| Formula | Space group | Case | Method | Calculated energy band gap [eV] |
|---|---|---|---|---|
| Mg<sub>7</sub>Sn(100) surface | I4/mmm | t<sub>film</sub> = 4.5 Å | HSE06 | 0.00 |